Computed values

Compound, Space group, System, Theory, Remark, Result
bond-breaking step CH3OH* → CH2OH* + hydrogen adatom on molybdenum (110) with a preadsorbed PF3 density of 3.6 nm⁻², -, 1.12 nm² cell, optB88-vdW//rev-vdW-DF2, the same calculation in rev-vdW-DF2 missed its lab check on clean surfaces' barriers, "barrier height from the adsorbed reactant to the transition state 0.86 eV; reverse activation energy relative to the separately adsorbed products 1.16 eV; change in transition-state energy from the clean surface, with both energies relative to the gas -0.33 eV"
AlN, -, "(C_N–Ge_Al) defect complex, charge -1, spin 1/2, about Cs symmetry, nucleus: Al with 4 N at 1.86 to 1.92 Å, 3.15 Å from the atom with the most spin", HSE, this charge is never the stable one; the isotropic part lacks core polarization, a_iso(²⁷Al) 14.7 MHz; ²⁷Al dipolar hyperfine coupling b (A_∥ = a_iso + 2b) 1.71 MHz
"aminated monoclinic HfO2(001), with 3.8 bridging NH2 and 3.8 bridging OH per nm²", -, "N atom (in C8H25HfN4; bonded to 2 C and Hf; one of 3 alike) of reacted Hf(NMe2)4 (turned into C8H25HfN4 (with H from the slab, on N and O)), coverage 0.95 per nm²", PBEsol ΔSCF on r²SCAN+rVV10 geometries, "its lab check passed, but had no case like this; the surface is metastable, as it has a lower form; other products may be lower", binding energy E_b of the nitrogen 1s level with respect to the vacuum level of the surface without adsorbates (calibrated to one measured line) 402.20 eV
"InMe3 adsorbed on chlorinated α-Al2O3(0001), with 5.1 terminal Cl and 5.1 bridging OH per nm²", -, "coverage 0.73 per nm², reacted: split into InC2H6Cl (with Cl from the surface, on Cl) and CH3 (on Al), 1 In-C bond opened", ωB97M-V//r²SCAN+rVV10, not checked against measurements; other products may be lower, reactive adsorption energy E_ads vs. gas-phase adsorbate (more negative = stronger binding) -0.98 eV
Ge, -, "(As_Ge–N_Ge) defect complex, at the measured lattice, charge 0, C3v symmetry", HSE, -, mean N–Ge distance over 3 neighbors of the defect N atom in a 64-site cell with one k-point 1.937 Å
amorphous Ga-Zn oxide (Ga:Zn = 1:1), -, "O atom (bonded to 2 Ga and 2 Zn at 1.83 to 2.33 Å), defect-free, quenched sample 6", LAK on r²SCAN geometries, "such values missed their lab check; a learned potential made the glass; the sign means little, as η is near 1", ¹⁷O NMR quadrupolar coupling parameter C_Q -2.74 MHz
transition state 2 for oxidative attack of aqueous H2SO5 on the Si-Si bond of the Si model cluster SiH2(OH)-SiH3, -, "3 further explicit waters, etchant at 1 mol/L, its parts already together, multistep oxidation; at this point: Si-O forms, Si-Si breaks, O-O breaks and 2 H transfers", B3LYP-D4/C-PCM, -, silicon–silicon separation along the bond to the leaving group 2.452 Å; imaginary frequency magnitude 497 cm⁻¹
InGaZnO4, P2/m, "Mg on Zn's site next to a vacancy of In, with its cations ordered, on the In site with 6 O neighbours at a mean 2.19 Å, net spin 2 μB at charge -1 and 1 μB at charge -2", r²SCAN + one-dimensional multiphonon theory with HSE06 coupling, "the same atoms are lower as another defect; from an extrapolated curve; near or past the s-wave limit, so it only shows fast capture; such values missed their lab check badly, and real capture can be far faster", "hole trapping cross-section at 300 K, direct multiphonon mechanism, trap charge -2 before capture 1.6e-13 cm²"
zinc-blende GaP, F-43m, interstitial B, G0W0@r²SCAN + r²SCAN relaxation energies, a charge may not be stable; a lower state may be missing; not converged with the cell's size; not checked against measurements, charge-state transition level (3+/1+) referenced to the VBM 0.09 eV
BN in the cubic F-43m structure with 1.56% of the N atoms replaced by Si (1.3×10²¹ cm⁻³), -, "periodic array of neutral dopants, at the undoped r2SCAN lattice, site symmetry 3m, no spin-orbit coupling", r²SCAN, "not checked against measurements; another form is close in energy, and other methods may prefer it", "ratio of doped to undoped valence-band velocity, folding-corrected, at the level for one hole per dopant 0.83; fraction of spectral weight preserved in the unfolded valence band at the energy that one hole per impurity atom would reach 82 %; valence-band weight on Si at the depth one hole per dopant would empty the band to 0.9 %; share of the band on the replaced atom before doping, valence band, at the level that one hole per dopant would reach 1.3 %"
ligand redistribution RuOF4(g) + AlH(CH3)2(g) → RuH(O)F3(g) + Al(CH3)2F(g), -, -, r²SCAN-D4//ωB97X-D3(BJ), not checked against measurements; a far lower saddle may exist, enthalpy barrier at 298 K with respect to the free reactants on the singlet potential energy surface -53.4 kJ/mol
additional tin atom in the amorphous LaAlO3 matrix, -, "charge +2, mean over cells", r²SCAN+rVV10 on r²SCAN geometries, not checked against measurements; a learned potential made the glass; a lower path may be missing, "effective migration barrier over 10 Å, measured from the lowest site 3.10 eV"
"Al- and Mo-codoped o-HfO2 (Pca2₁), Al at 6.25% and Mo at 3.12% of the cation sublattice", -, "stress-free, one quasi-random Hf29Al2MoO64 cell", LDA, -, "orientationally averaged static dielectric constant, clamped cell 22.5; ε_aa(0) at fixed strain, a being the long axis 19.0; clamped static relative permittivity along b 24.8; ε_cc(0) at fixed strain, c being the polar axis 23.6"
RuSi, Pm-3m, "In diffusion via vacancies, on Ru's site, paired with a vacancy of Ru, rich limits set by the pure elements or spontaneous vacancies, ignoring other compounds", optB86b-vdW on r²SCAN geometries, the same calculation in r2SCAN missed its lab check; may not be converged with the cell's size; diffusion in real samples may be far faster, Q with thermal equilibrium vacancies (Ru-rich limit) 4.19 eV; Q with thermal equilibrium vacancies (Si-rich limit) 3.59 eV
(101) surface of α-cristobalite SiO2 with a single-silanol density of 4.9 nm⁻², -, "O atom (in C4H13N2O3Si; bonded to 2 O) of the adsorbed product of the step O-SiH(NMe2)2* + O3 → O-SiH(NMe2)(NMeCH2-OOOH)* (earlier: SiH(NMe2)3 binds at O-H and loses NMe2 as HNMe2), coverage 0.61 per nm²", r²SCAN ΔSCF on r²SCAN+rVV10 geometries, not checked against measurements; the product may have lower forms, initial-state part of the O 1s shift (relative to O bonded to 2 O in gaseous O3) -4.53 eV
interstitial H in amorphous In-Si-Zn-O with an In:Si:Zn atomic ratio of 3:1:2, -, 145-atom sample no. 5, HISS + transition-state theory with r²SCAN prefactors, "a learned potential made the glass; the activation energy is too high, to judge by measurements on In-Ga-Zn oxides", "log₁₀(D / cm² s⁻¹) at 100 °C for E_F = E_CBM, including trapping at q = -1 -17.7; log₁₀(D / cm² s⁻¹) at 200 °C for E_F = E_CBM, including trapping at q = -1 -14.2; log₁₀(D / cm² s⁻¹) at 300 °C for E_F = E_CBM, including trapping at q = -1 -11.9; log₁₀(D / cm² s⁻¹) at 400 °C for E_F = E_CBM, including trapping at q = -1 -10.3"
amorphous SiO2 with a monoclinic HfO2(001) overlayer, -, "interstitial H (charge +1; 1.7 Å into the amorphous SiO2 from the interface; nearest its centre are H at 0.0 Å, O at 1.0 Å and O at 1.8 Å) in a stack", PBEsol on HSE06 geometries, atoms' shifts narrowly missed their lab check; one small model of the interface, "defect-induced ΔE_B(O 1s) (initial state, one atom 3.2 Å from the defect center, lower of 2 distinct values there) 0.28 eV; defect-induced chemical shift of the oxygen 1s binding energy (initial state, one atom, higher-valued of 2 environments at 3.2 Å from the defect centre) 0.44 eV"
"bare WC(0001), ending in W", -, "ordered monolayer of the thiol C10H5F17S (R-SH → RS* + ½ H2, R = 1H,1H,2H,2H-perfluorodecyl), 2.73 molecules per nm², 1 per cell", rev-vdW-DF2, this kind of calculation missed its lab check; such tilts were far too large, angle between the chain axis and the surface normal 49 deg
reaction SiF2(NHSiH3)2 + H2O2 → SiH3(NH2) + SiF2(OOH)(NHSiH3) in aqueous solution, -, "undissociated molecules at 1 mol/L in pure water, no explicit solvent", ωB97M-V/C-PCM//B3LYP-D4, checked against only a few measurements, ΔG at 25 °C -6.5 kJ/mol
4H-SiC, P63mc, "(Sc_Si–O_i) defect complex, 4H polytype, charge -3, on the Si site with 4 C at 1.88 to 1.89 Å, atom: C with 3 Si at 1.79 to 1.86 Å and 1 Sc at 2.17 Å, 2.2 Å from the defect", HSE06 ΔSCF on r²SCAN geometries, such values missed their lab check, carbon 1s core-electron binding energy minus its value at the same site in the defect-free lattice -2.61 eV; C 1s core-level shift with respect to the site-averaged pristine bulk value -2.63 eV
"sphalerite-type ZnO with Na and Ga occupying 8.33% and 8.33% of the cation sublattice, respectively", -, "stress-free, one quasi-random Zn40Na4Ga4O48 cell", r²SCAN, not checked against measurements, a lattice parameter 4.579 Å
cyclo-C(CH3)(O)CHCCHCH adsorbed on Rh(100), -, -, r²SCAN+rVV10//rev-vdW-DF2, the same calculation in rev-vdW-DF2 missed its lab check, "formation energy relative to CH4(g), H2O(g) and H2(g) 6.04 eV"
a shorted capacitor of wurtzite Al0.67Sc0.33N (0001) between Pt(111) electrodes, -, "8 cation planes thick, ordered alloy with zigzag chains of the rarer cation, fcc Pt strained to fit the film, single domain, with In in place of all the outermost cations at its top interface, polarized away from the top interface", r²SCAN+rVV10, not checked against measurements; an interface reacted, normalized out-of-plane polarization P/P_bulk in the middle of the film 97 %
(-111) face of bare monoclinic ZrO2, -, "ordered monolayer of the phosphonic acid C6H2F5O3P (R-PO(OH)2 → RPO3H* + H*, R = pentafluorophenyl, H* on a surface anion), 2.25 molecules per nm², 1 per cell", rev-vdW-DF2, "this kind of calculation missed its lab check; such tilts were far too large; protons moved, so the layer isn't quite the equation's product", angle between the chain axis and the surface normal 14 deg
dissociation of adsorbed (CH3)3CNH2 into adsorbed CH3C(CH2)(CH3)NH2 and H on Ir(111) with 1.9 preadsorbed Cp ligands per nm², -, 1.61 nm² cell, r²SCAN+rVV10//rev-vdW-DF2, the same calculation in rev-vdW-DF2 missed its lab check on clean surfaces' barriers; the layer has a lower arrangement that the search missed, barrier height from the adsorbed reactant to the transition state 0.80 eV
beta-Ga2O3, C2/m, "(Fe_Ga–In_Ga) defect complex, charge 0, spin 5/2, on the Ga site with 6 O at a mean 2.00 Å and the Ga site with 6 O at a mean 2.00 Å, about C1 symmetry", r²SCAN on HSE06 geometries, -, net spin magnetization summed over all Fe sites 4.20 electrons; net spin magnetization summed over all Ga sites 0.04 electrons; net spin magnetization summed over all In sites 0.00 electrons; net spin magnetization summed over all O sites 0.76 electrons
clean Ru(0001), -, "band of the antisymmetric deformation of CH3 bonded to Ru and Si (the lower in wavenumber of 2 such; 2 modes per cell) at the reacting site after the step SiHMe3 → SiMe3* + H*, 1.0 nm² cell", rev-vdW-DF2, not checked against measurements; the product may have lower forms, IR intensity per cell from the dynamic dipole normal to the surface 1.8 km/mol
wurtzite GaN, P63mc, "Fe on Ga's site next to Li on Ga's site, charge -2, spin 5/2, about Cs symmetry, nucleus: Ga with 4 N at 1.88 to 1.98 Å, 3.15 Å from the atom with the most spin, mean of 2 alike", r²SCAN on HSE06 geometries, -, ⁶⁹Ga nuclear quadrupole coupling eQV_zz/h -23.3 MHz; atomic spin population (Voronoi partitioning) 0.008 electrons
amorphous GeSe, -, "reaction Ge-Se + H2 → Ge-H + H-Se of one molecule with one Ge-Se bond, at one 2.38 Å bond picked as typical, with the attacked Ge bonded to 2 Se and 2 Ge, and the leaving Se to 2 Ge at an angle of 105° to the bond", transition-state theory on r²SCAN+rVV10, "not checked against measurements; a learned potential made the glass; other bonds change too; rough, as the saddle's unstable mode wasn't resolved; no tunnelling or back reaction", "log10 of the attempt frequency in s⁻¹ at 900 °C, including the zero-point energy factor 12.2"
an adatom of Ni on the Se face on free-standing monolayer MoSSe (Janus 2H), -, -, dielectric-dependent range-separated hybrid r²SCAN, -, most stable charge state for E_F at midgap 0.00 e; most positive thermodynamically stable charge 1 e; most negative thermodynamically stable charge 0.00 e
rutile SnO2, -, "(Zn_Sn–H_i) defect complex, charge 0, spin 1/2, about C1 symmetry, nucleus: Sn with 6 O at 2.05 to 2.08 Å, 4.8 Å from the atom with the most spin", DD-PBE0 on HSE06 geometries, the isotropic part lacks core polarization, a_iso(¹¹⁹Sn) 12.2 MHz; axial component b of the tin-119 hyperfine tensor (A∥ = A_iso + 2b) -0.84 MHz
W(110) with 5.3×10¹⁴ Cl/cm² on its terrace, -, "etch step *WOCl2 + *Cl → WOCl3(g) (the W is an adatom, and takes Cl from the terrace), 1.13 nm² cell", r²SCAN+rVV10, not checked against measurements; a higher saddle may lie on the way; the saddle may be that of another motion, "energy barrier 0.41 eV; activation energy of the reverse reaction, measured from the adsorbed products 0.30 eV"